amorphous indium gallium zinc oxide with an atomic ratio of In:Ga:Zn = 1:1:2, O atom (bonded to 2 Ga and 1 Zn; 3.50 Å from the defect) at an O vacancy with one H 4.8 Å away (charge -1; as H on metal; the missing O was bonded to 1 In and 2 Zn; the metals nearest to the vacant site are In at 1.4 Å, Zn at 2.0 Å, Zn at 2.5 Å, Zn at 3.1 Å and Zn at 3.3 Å) by DFT-r2SCAN (remark: not checked against measurements; a learned potential made the glass; metals trap two of the electrons, and in HSE06 such forms are almost never as stable as charge +1; without the cell's charged background, about 0.2 eV higher per unit of positive charge; with the core hole its sign may differ) => initial-state O 1s binding-energy shift (relative to its element's mean in the defect-free film) -0.20 eV, initial-state O 1s binding-energy shift (relative to the same atom without the defect) -0.62 eV